Q: What does HISS give for CdAg intermetallic (R-3m)?
A: The DOS within ~0.2 eV of EF is 0.240 states/eV per atom.